| Formula | Case | Functional | Remark | Result |
|---|---|---|---|---|
| amorphous indium zinc oxide with an atomic In:Zn ratio of 1:1 | O atom (bonded to 2 In and 2 Zn at 1.93 to 2.30 Å), defect-free, melt-quenched sample 1 | HSE06 on r²SCAN geometries | such values missed their lab check; a learned potential made the glass; the sign means little, as η is near 1 | quadrupole coupling C_Q of ¹⁷O -1.24 MHz |
| OH-terminated amorphous TiO₂ (4.1 OH nm⁻²) | tricarbonyl(trimethylenemethane)ruthenium adsorbed on a full inhibitor layer of bis(dimethylamino)dimethylsilane (bound by SiMe2(NMe2)2 + H* → SiC4H12N* + C2H7N; 2.0 per nm²), less one molecule per cell,, surface cell area 1.46 nm² | transition-state theory on r²SCAN+rVV10 | not checked against measurements; one patch of a glass that a learned potential made; with estimated vibrations | Arrhenius activation energy of molecular desorption (250 °C) 0.67 eV; log10 of the prefactor of molecular desorption in s⁻¹ (250 °C) 17.6; log10 of the rate constant of molecular desorption in s⁻¹ (150 °C) 9.6; log10 of the rate constant of molecular desorption in s⁻¹ (250 °C) 11.1; log10 of the rate constant of molecular desorption in s⁻¹ (350 °C) 12.1 |
| fcc Cu(111) / 3 atomic planes of Ta-terminated WC-type TaN(0001) / fcc Cu(111) junction | bottom/middle/top, surface cell ratio 4:3:4, ε_max = 0.4%, in-plane rotation of close-packed rows between adjacent crystals 30° (lower interface), 30° (upper interface), twin-related leads | PBEsol + Landauer transport | the same calculation in r2SCAN missed its lab check on sharp joins of pure metals; an idealized interface | specific resistance 1.69 fΩ m²; mean electron reflection probability 65.4 %; Landauer conductance per area 0.3870 ×10¹⁵ S/m² |
| reaction MoCp(CO)(NO)* → MoCp(NO)* + CO* on Mo(321) | - | RPBE//rev-vdW-DF2 | the barrier may be far too high, as the path may not begin at the reactant's lowest pose; only an estimate, as no saddle converged; the top lies below the separated reactants or products | activation barrier from the adsorbed reactant 0.35 eV |